| formula | space group | functional | remark | mixing energy relative to CsNaTiO₃ and RbNaTiO₃ in the Cmcm structure [meV atom⁻¹] |
|---|---|---|---|---|
| CsRbNa₂Ti₂O₆ | Amm2 | MACE-MPA-0 (machine-learned potential) | doubtful: the cell and its end members may not have kept one structure | 3.045 |